First-principles data

rev-vdW-DF2 gives the band of the twist of CH2 bonded to C and Si (mixed with the rock of CH3 bonded to C; the lower in wavenumber of 2 such; one mode per cell) at the reacting site after the step N-H* + Si(nPr)Cl3 → N-Si(nPr)Cl2* + HCl on β-Si3N4(0001) with 6.0 NH2/nm² and 6.0 NH/nm² (1.5 nm² cell) (remark: not checked against measurements; the product may have lower forms) an IR band intensity per simulation cell (electric field along the surface normal) of 18 km/mol.
HSE06 gives a vacancy on the oxygen sublattice complexed with tungsten replacing hafnium (V_O–W_Hf) in monoclinic HfO2 (charge -1, spin 3/2, on the O site with 3 Hf at a mean 2.08 Å, about C1 symmetry, nucleus: Hf with 7 O at 2.05 to 2.25 Å, 3.31 Å from the atom with the most spin) (remark: hardly checked against measurements for such a metal; the isotropic part lacks core polarization) a smallest-magnitude principal value of the ¹⁷⁷Hf hyperfine tensor of 4.84 MHz, a ¹⁷⁷Hf A-tensor eigenvalue of intermediate magnitude of 5.15 MHz and a principal component of A(¹⁷⁷Hf) with the largest absolute value of 5.45 MHz.
HSE06 ΔSCF on r²SCAN geometries gives an O atom (neighbours In at 2.05 Å (which has 5 O), Zn at 2.07 Å (5 O), In at 2.07 Å (6 O), Zn at 2.31 Å (4 O); 2.65 Å from the defect) at interstitial H (charge -1; as H on metal; nearest metals Zn at 1.7 Å, Zn at 1.8 Å, In at 2.9 Å, Zn at 3.0 Å and Zn at 3.2 Å) in amorphous In-Zn mixed oxide with a molar In-to-Zn ratio of 1:2 (remark: not checked against measurements; a learned potential made the glass; usually not the lowest form at this charge; without the cell's charged background, about 0.2 eV higher per unit of positive charge) an O 1s XPS binding energy shift vs. the mean over O atoms in the defect-free film of -0.12 eV.
r²SCAN ΔSCF on r²SCAN+rVV10 geometries predicts that an O atom (in C4H12NO3Si; bonded to H and O; accepting an H bond from O, donating an H bond to O) of the adsorbed product of the step O-SiH2(NHtBu)* + O3 → O-SiH(NHtBu)(OOOH)* (earlier: SiH2(NHtBu)2 binds at O-H and loses NHtBu as tBuNH2) on α-cristobalite SiO2(101) surface with 4.9 single silanol groups per nm² (coverage 0.61 per nm²) (remark: not checked against measurements; the product may have lower forms; less sure, as electrons probably drifted into a level that the hole pulls down) has an O 1s core-level shift with respect to O bound to another O in gaseous O3 of -2.29 eV and an O 1s final-state shift with respect to O bound to O in gas-phase O3 of -1.45 eV.